Computed values

Q: What does r²SCAN give for the 193Ir Mössbauer spectrum of La2Mg4IrAg [Amm2]?
A: The quadrupole splitting ΔEQ of Ir is 5.08 mm/s, the electric field gradient Vzz at Ir is 30.4 ×10²¹ V/m² and the ηQ(Ir) is 0.72.

Q: What does r²SCAN give for the 197Au Mössbauer spectrum of orthorhombic AuK3Sn4 [Pmmn, #59]?
A: The quadrupole splitting ΔEQ of Au is -4.30 mm/s, the electric field gradient Vzz at Au is -40.3 ×10²¹ V/m² and the ηQ(Au) is 0.20.